Calculated properties

r2SCAN run on BiGe5La8 (I-4, No. 82), neutral missing La atom (10-fold site), 28-atom supercell (remark: doubtful: the average over energy may be far from the value at the Fermi level itself, and can even change the other way) finished: D(E) averaged from about 0.4 eV below to about 0.4 eV above EF = 0.495 states/eV per atom
PET-MAD-S 1.6 (machine-learned potential) run on C2HfTaV (R3m, No. 160), substitutional B impurity at the C site (next to 3 Ta and 3 V), site fraction 1/14 finished: substitutional energy = 0.25 eV